DFT results

CaSe2O5 (Pbcn) by r2SCAN → 44 component of the elastic stiffness tensor in Voigt notation 15.2 GPa, 55 component of the elastic stiffness tensor in Voigt notation 40.7 GPa, 66 component of the elastic stiffness tensor in Voigt notation 19.2 GPa